formula	case	functional	difference in zero-point energy between the transition state and the adsorbed state (TS minus adsorbed) [eV]	zero-point correction to the apparent activation barrier, measured from the separated reactants [eV]	ΔZPE for co-adsorbing both reactant molecules prior to reaction [eV]	zero-point energy correction to the reaction energy, from separated reactants to separated products [eV]
SiO2(101) (α-cristobalite) with a surface hydroxyl density of 4.9 nm⁻² in the form of single silanols	etch step (*CH2)2(*O)SiF + HF(g) + H2O(g) → (*CH2)(*O)SiF2 + *CH3 + H2O(g) (HF breaking the Si-C back bond, with H2O as the proton's relay; CH2 in place of two of the site's O neighbours), 1.63 nm² cell	r2SCAN+rVV10	-0.10	0.09	0.19	0.12